Calculated properties

## cobalt(II) metavanadate (Pbcn, No. 60)
r²SCAN+U results
shear modulus: 70 GPa
Young's modulus: 182 GPa

## CdVO₃ (Cmcm, No. 63)
r²SCAN+U results
shear modulus: 23 GPa
Young's modulus: 64 GPa

## TaCu₃ (P4/mmm, No. 123)
PBEsol results
shear modulus: 53 GPa
Young's modulus: 143 GPa

## Rb₂In₂O₃ (R32, No. 155)
r²SCAN+rVV10 results
shear modulus: 23.4 GPa
Young's modulus: 61.1 GPa

## Pb3Bi2Te6 (C2/m)
r²SCAN+rVV10 results
shear modulus: 21 GPa
Young's modulus: 53 GPa

## Cs4MgBi2 (P21/c)
r²SCAN results
shear modulus: 5 GPa
Young's modulus: 12 GPa

## ReTeSe (F4̄3m, No. 216)
r²SCAN results
shear modulus: 49 GPa
Young's modulus: 123 GPa

## CaN4 (Pnma)
r²SCAN results
shear modulus: 31 GPa
Young's modulus: 79 GPa